pristine ruthenium (0001) substrate, Si atom (in SiH; bonded to H, and to 3 Ru of the surface) of reacted SiH3 (split into SiH (on Ru) and 2 × H (on Ru)), at a coverage of 0.99/nm² by RPBE ΔSCF on r2SCAN+rVV10 geometries (remark: not checked against measurements; other products may be lower) => ΔEB(Si 2p3/2) relative to Si bound to 4 H in SiH4(g), with the adsorbate-free work function φ added to the Fermi-referenced EB -3.33 eV